First-principles data

Calculations on the ZrTaC$_{2}$ (010) surface (Pmmn) (thickness t = 9.1 Å) with HSE (remark: doubtful: it includes the strain energy of another functional's geometry) yield an E$_{surf}$ of 1.55 J/m².